DFT results

RuAg$_{3}$Sr$_{2}$O$_{6}$ (#12) / r²SCAN / mean Bader charge (Ag) 0.49 e / mean Bader charge (Sr) 1.61 e / mean Bader charge (Ru) 2.14 e / mean Bader charge (O) -1.14 e
Ga$_{2}$Cu$_{4}$Mg$_{3}$ (#12) / r²SCAN / energy of formation -0.14 eV/atom